- perovskite ScGdO3, +2% uniaxial strain along [100]: rigid-ion Morse (force field) strain energy 3.752 meV atom⁻¹, uniaxial stress (+ tensile, − compressive) 4.728 GPa
- HfTiAu2 intermetallic (P4mm), -1.5% biaxial strain in the (001) plane: PET-MAD-S 1.6 (machine-learned potential) strain energy 4.218 meV atom⁻¹, average in-plane stress (σ_xx + σ_yy)/2 (tensile > 0) -2.457 GPa
- HfCs2Cl4Br2 (C2/m), +3% biaxial strain in the (100) plane: DFT (r2SCAN) strain energy 3.700 meV atom⁻¹, average in-plane stress (σ_xx + σ_yy)/2 (tensile > 0) 0.515 GPa
- zinc oxide ZnO (R3m), +1.5% uniaxial strain along [0001]: Tersoff (force field) strain energy 1.235 meV atom⁻¹, uniaxial stress (+ tensile, − compressive) 2.283 GPa
- wurtzite CdS, +1% uniaxial strain along [11-20]: PET-OMAD-S (machine-learned potential) strain energy 0.374 meV atom⁻¹, uniaxial stress (+ tensile, − compressive) 0.479 GPa
- FeAl intermetallic (Imma), +3% biaxial strain in the (001) plane, other dimensions held: PET-OMat-S (machine-learned potential) strain energy 19.37 meV atom⁻¹, average in-plane stress (σ_xx + σ_yy)/2 (tensile > 0) 7.925 GPa
- 27R-SiC (R3m), -1.5% uniaxial strain along [1-100]: MEAM (force field) strain energy 2.642 meV atom⁻¹, uniaxial stress (+ tensile, − compressive) -5.418 GPa
- AlGaMgSeS2Te (P1), -0.8% biaxial strain in the (001) plane: PET-OMat-S+D3(BJ) (machine-learned potential) strain energy 0.451 meV atom⁻¹, average in-plane stress (σ_xx + σ_yy)/2 (tensile > 0) -0.359 GPa
- indium gallium nitride InGaN2 (R-3m), +1.6% biaxial strain in the (10-10) plane: DFT (PBEsol) strain energy 5.189 meV atom⁻¹, average in-plane stress (σ_xx + σ_yy)/2 (tensile > 0) 5.120 GPa
- cadmium indium tin oxide CdIn2SnO6 (R3), +3% uniaxial strain along [1-100]: r²SCAN+D3(BJ) strain energy 6.259 meV atom⁻¹, uniaxial stress (+ tensile, − compressive) 5.247 GPa
- InAl2NAs2 (I-4m2), +1% biaxial strain in the (001) plane: DFT (r2SCAN) strain energy 1.657 meV atom⁻¹, average in-plane stress (σ_xx + σ_yy)/2 (tensile > 0) 1.400 GPa
- AlB4N5 (I-4), +4.5% biaxial strain in the (001) plane, other dimensions held: DFT (PBEsol) strain energy 60.19 meV atom⁻¹, average in-plane stress (σ_xx + σ_yy)/2 (tensile > 0) 29.72 GPa
- D019 WCo3 (P63/mmc), -3% uniaxial strain along [0001]: HSEsol (remark: doubtful) strain energy 15.57 meV atom⁻¹, uniaxial stress (+ tensile, − compressive) -15.64 GPa
- barium platinum oxide Ba3PtO4 (I4/mmm), +0.5% biaxial strain in the (001) plane: DFT (r2SCAN) strain energy 0.855 meV atom⁻¹, average in-plane stress (σ_xx + σ_yy)/2 (tensile > 0) 1.504 GPa
- cubic TiS2 (Fd-3m), -2.25% biaxial strain in the (110) plane, other dimensions held: DFT (PBEsol) strain energy 8.015 meV atom⁻¹, average in-plane stress (σ_xx + σ_yy)/2 (tensile > 0) -3.265 GPa
- beryllium mercury sulfide BeHgS2 (Cm), -0.75% biaxial strain in the (001) plane: PET-OMat-S (machine-learned potential) strain energy 0.754 meV atom⁻¹, average in-plane stress (σ_xx + σ_yy)/2 (tensile > 0) -0.801 GPa